Calculated properties

- InGaZnO4 (amorphous, quench rate = 3 K/ps), Ga atom (bonded to 4 O; 1.85 Å from the defect) at an O vacancy (charge +2; the missing O was bonded to 2 Ga and 1 Zn; nearest metals Ga at 1.9 Å, Zn at 1.9 Å, Ga at 2.0 Å, Zn at 3.2 Å and Zn at 3.3 Å): HSE06 on r²SCAN geometries (remark: such values missed their lab check; a learned potential made the glass; the sign means little, as η is near 1) quadrupole interaction constant C_Q of the ⁷¹Ga nucleus 15.2 MHz
- non-crystalline In–Ga–Zn oxide with [In]:[Ga]:[Zn] = 1:3:6, Ga atom (bonded to 5 O at 1.87 to 2.06 Å), defect-free, quenched sample 4: r2SCAN (remark: such values missed their lab check; a learned potential made the glass) quadrupole interaction constant C_Q of the ⁷¹Ga nucleus 15.4 MHz, asymmetry parameter of the nuclear quadrupole interaction 0.27
- non-crystalline In–Ga–Zn oxide with [In]:[Ga]:[Zn] = 3:1:1, Ga atom (bonded to 4 O at 1.81 to 1.87 Å) (the lower in coupling of 2 such), defect-free, quenched sample 3: r²SCAN with semicore states (remark: such values missed their lab check; a learned potential made the glass) quadrupole interaction constant C_Q of the ⁷¹Ga nucleus -12.7 MHz
- non-crystalline In–Ga–Zn oxide with [In]:[Ga]:[Zn] = 2:3:1, Ga atom (bonded to 5 O; to 4 O without the defect; 3.64 Å from the defect) at an O vacancy holding one H (charge +1; as H on metal; the missing O was bonded to 1 In, 2 Ga and 1 Zn; nearest metals Ga at 2.0 Å, Ga at 2.2 Å, Zn at 2.2 Å, In at 2.6 Å and Ga at 2.9 Å): LAK on r²SCAN geometries (remark: such values missed their lab check; a learned potential made the glass; includes a lasting rearrangement of the glass) quadrupole interaction constant C_Q of the ⁷¹Ga nucleus 18.0 MHz
- non-crystalline In–Ga–Zn oxide with [In]:[Ga]:[Zn] = 1:1:2, Ga atom (bonded to 4 O; 3.96 Å from the defect) (the lower in coupling of 2 such) at an O vacancy holding two H (charge 0; as two H on metals; the missing O was bonded to 3 In and 1 Zn; nearest metals In at 2.1 Å, Zn at 2.3 Å, In at 2.5 Å, In at 2.6 Å and Zn at 3.4 Å): LAK on r²SCAN geometries (remark: such values missed their lab check; a learned potential made the glass; includes a lasting rearrangement of the glass) quadrupole interaction constant C_Q of the ⁷¹Ga nucleus -15.1 MHz
- non-crystalline In–Ga–Zn oxide with [In]:[Ga]:[Zn] = 3:1:2, Ga atom (bonded to 4 O; 3.81 Å from the defect) at an O vacancy holding one H (charge -1; as H on metal; the missing O was bonded to 4 In; nearest metals In at 1.9 Å, In at 2.0 Å, In at 2.3 Å, In at 2.3 Å and Ga at 3.5 Å): LAK on r²SCAN geometries (remark: such values missed their lab check; a learned potential made the glass; metals trap two of the electrons, and in HSE06 such forms are almost never as stable as charge +1) quadrupole interaction constant C_Q of the ⁷¹Ga nucleus 14.2 MHz
- non-crystalline In–Ga–Zn oxide with [In]:[Ga]:[Zn] = 4:1:1, Ga atom (bonded to 5 O; 3.16 Å from the defect) at an O vacancy holding one H (charge +1; as H on metal; the missing O was bonded to 3 In and 1 Ga; nearest metals In at 2.2 Å, In at 2.3 Å, Zn at 2.8 Å, In at 2.8 Å and Ga at 3.3 Å): LAK on r²SCAN geometries (remark: such values missed their lab check; a learned potential made the glass; the sign means little, as η is near 1) quadrupole interaction constant C_Q of the ⁷¹Ga nucleus 6.3 MHz
- amorphous ternary oxide containing gallium and zinc in a mole ratio of 1 to 5, Ga atom (bonded to 4 O; 3.76 Å from the defect) at an O vacancy (charge 0; the missing O was bonded to 1 Ga and 2 Zn; nearest metals Ga at 1.6 Å, Zn at 1.7 Å, Zn at 2.4 Å, Zn at 2.8 Å and Zn at 2.8 Å): LAK on r²SCAN geometries (remark: such values missed their lab check; a learned potential made the glass) quadrupole interaction constant C_Q of the ⁷¹Ga nucleus -13.1 MHz
- amorphous ternary oxide containing indium and gallium in a mole ratio of 3 to 1, Ga atom (with a share of the trapped electrons; neighbours O at 1.84, 1.90 and 1.99 Å; nearest metal In at 2.82 Å; 1.6 Å from the defect) at an O vacancy holding one H (charge -1; as H on metal; the missing O was bonded to 4 In; nearest metals Ga at 1.6 Å, In at 2.2 Å, In at 2.3 Å, In at 2.6 Å and In at 3.7 Å): LAK on r²SCAN geometries (remark: such values missed their lab check; a learned potential made the glass; it may ionize in a larger cell; metals trap two of the electrons, and in HSE06 such forms are almost never as stable as charge +1; the sign means little, as η is near 1) quadrupole interaction constant C_Q of the ⁷¹Ga nucleus 26.0 MHz, asymmetry parameter of the nuclear quadrupole interaction 0.92
- amorphous-phase Ga2O3, Ga atom (bonded to 4 O; 3.27 Å from the defect) at an O vacancy (charge 0; the missing O was bonded to 3 Ga; nearest metals Ga at 1.3 Å, Ga at 1.7 Å, Ga at 3.0 Å, Ga at 3.2 Å and Ga at 3.3 Å): LAK on r²SCAN geometries (remark: such values missed their lab check; a learned potential made the glass; includes a lasting rearrangement of the glass) quadrupole interaction constant C_Q of the ⁷¹Ga nucleus -8.7 MHz
- amorphous ternary oxide containing gallium and zinc in a mole ratio of 1 to 1, Ga atom (bonded to 4 O; 3.68 Å from the defect) at an O vacancy (charge 0; the missing O was bonded to 1 Ga and 2 Zn; nearest metals Ga at 1.4 Å, Zn at 1.6 Å, Zn at 2.2 Å, Ga at 3.1 Å and Ga at 3.5 Å): LAK on r²SCAN geometries (remark: such values missed their lab check; a learned potential made the glass) quadrupole interaction constant C_Q of the ⁷¹Ga nucleus -22.9 MHz
- non-crystalline In–Ga–Zn oxide with [In]:[Ga]:[Zn] = 5:1:6, Ga atom (bonded to 5 O; 3.66 Å from the defect) at an O vacancy holding one H (charge -1; as H on metal; the missing O was bonded to 1 In and 3 Zn; nearest metals Zn at 1.6 Å, Zn at 1.8 Å, In at 2.0 Å, Zn at 2.2 Å and Zn at 3.1 Å): r2SCAN (remark: such values missed their lab check; a learned potential made the glass; it may ionize in a larger cell; metals trap two of the electrons, and in HSE06 such forms are almost never as stable as charge +1) quadrupole interaction constant C_Q of the ⁷¹Ga nucleus -21.9 MHz, asymmetry parameter of the nuclear quadrupole interaction 0.59
- non-crystalline In–Ga–Zn oxide with [In]:[Ga]:[Zn] = 2:1:1, Ga atom (bonded to 5 O; 2.68 Å from the defect) at an O vacancy (charge +2; the missing O was bonded to 3 In; nearest metals In at 2.2 Å, In at 2.5 Å, Ga at 2.7 Å, Zn at 2.7 Å and Zn at 2.8 Å): HSE06 on r²SCAN geometries (remark: such values missed their lab check; a learned potential made the glass; includes a lasting rearrangement of the glass) quadrupole interaction constant C_Q of the ⁷¹Ga nucleus 10.5 MHz
- amorphous In-Ga oxide (In:Ga = 1:1), Ga atom (bonded to 5 O at 1.88 to 2.07 Å), defect-free, quenched sample 1: LAK on r²SCAN geometries (remark: such values missed their lab check; a learned potential made the glass) quadrupole interaction constant C_Q of the ⁷¹Ga nucleus 16.2 MHz
- amorphous Ga-Zn oxide (Ga:Zn = 2:1), Ga atom (bonded to 4 O; 3.78 Å from the defect) at an O vacancy holding one H (charge -1; as H on metal; the missing O was bonded to 3 Ga; nearest metals Ga at 1.9 Å, Ga at 1.9 Å, Ga at 2.3 Å, Zn at 3.2 Å and Ga at 3.3 Å): HSE06 on r²SCAN geometries (remark: such values missed their lab check; a learned potential made the glass; metals trap two of the electrons, and in HSE06 such forms are almost never as stable as charge +1) quadrupole interaction constant C_Q of the ⁷¹Ga nucleus -15.3 MHz
- amorphous ternary oxide containing indium and gallium in a mole ratio of 2 to 1, Ga atom (bonded to 4 O; 2.63 Å from the defect) at interstitial H (charge -1; as H on metal; nearest metals Ga at 1.5 Å, Ga at 2.6 Å, Ga at 2.9 Å, In at 2.9 Å and In at 3.3 Å): r2SCAN (remark: such values missed their lab check; a learned potential made the glass; usually not the lowest form at this charge; includes a lasting rearrangement of the glass) quadrupole interaction constant C_Q of the ⁷¹Ga nucleus 13.3 MHz, asymmetry parameter of the nuclear quadrupole interaction 0.52
- amorphous In-Ga-Zn oxide (In:Ga:Zn = 4:2:3), Ga atom (bonded to 4 O; 2.32 Å from the defect) at interstitial H (charge -1; as H on metal; nearest metals In at 1.8 Å, Ga at 2.3 Å, Ga at 2.7 Å, Zn at 2.8 Å and Zn at 3.0 Å): LAK on r²SCAN geometries (remark: such values missed their lab check; a learned potential made the glass; usually not the lowest form at this charge) quadrupole interaction constant C_Q of the ⁷¹Ga nucleus 16.4 MHz
- amorphous In-Ga-Zn oxide (In:Ga:Zn = 2:1:3), Ga atom (bonded to 4 O; 3.40 Å from the defect) at interstitial H (charge +1; as a hydroxyl; nearest metals Zn at 2.5 Å, Zn at 2.5 Å, In at 2.7 Å, Zn at 2.7 Å and In at 3.0 Å): LAK on r²SCAN geometries (remark: such values missed their lab check; a learned potential made the glass; the sign means little, as η is near 1) quadrupole interaction constant C_Q of the ⁷¹Ga nucleus 16.1 MHz
- amorphous ternary oxide containing gallium and zinc in a mole ratio of 1 to 2, Ga atom (bonded to 4 O; 3.47 Å from the defect) at an O vacancy (charge 0; the missing O was bonded to 2 Ga and 1 Zn; nearest metals Ga at 1.6 Å, Ga at 1.6 Å, Zn at 2.9 Å, Zn at 3.4 Å and Zn at 3.4 Å): LAK on r²SCAN geometries (remark: such values missed their lab check; a learned potential made the glass; includes a lasting rearrangement of the glass) quadrupole interaction constant C_Q of the ⁷¹Ga nucleus 19.3 MHz
- non-crystalline In–Ga–Zn oxide with [In]:[Ga]:[Zn] = 1:3:2, Ga atom (bonded to 4 O at 1.81 to 1.94 Å), defect-free, quenched sample 3: LAK on r²SCAN geometries (remark: such values missed their lab check; a learned potential made the glass) quadrupole interaction constant C_Q of the ⁷¹Ga nucleus -17.8 MHz
- amorphous In-Ga-Zn oxide (In:Ga:Zn = 1:2:1), Ga atom (bonded to 4 O; 3.76 Å from the defect) at interstitial H (charge -1; as a hydroxyl; nearest metals In at 2.5 Å, In at 2.6 Å, In at 2.6 Å, Ga at 2.9 Å and In at 3.0 Å): r2SCAN (remark: such values missed their lab check; a learned potential made the glass; it may ionize in a larger cell; metals trap two of the electrons, and in HSE06 such forms are almost never as stable as charge +1; includes a lasting rearrangement of the glass) quadrupole interaction constant C_Q of the ⁷¹Ga nucleus -12.1 MHz, asymmetry parameter of the nuclear quadrupole interaction 0.43
- amorphous In-Ga oxide (In:Ga = 1:2), Ga atom (bonded to 4 O at 1.82 to 1.87 Å) (the lower in coupling of 2 such), defect-free, quenched sample 2: HSE06 on r²SCAN geometries (remark: such values missed their lab check; a learned potential made the glass; the sign means little, as η is near 1) quadrupole interaction constant C_Q of the ⁷¹Ga nucleus -18.6 MHz
- non-crystalline In–Ga–Zn oxide with [In]:[Ga]:[Zn] = 1:4:1, Ga atom (bonded to 4 O; 3.84 Å from the defect) at an O vacancy (charge 0; the missing O was bonded to 1 In and 2 Ga; nearest metals Ga at 1.6 Å, Ga at 1.7 Å, In at 2.0 Å, Ga at 3.0 Å and Ga at 3.3 Å): r2SCAN (remark: such values missed their lab check; a learned potential made the glass; the sign means little, as η is near 1) quadrupole interaction constant C_Q of the ⁷¹Ga nucleus 13.3 MHz, asymmetry parameter of the nuclear quadrupole interaction 0.94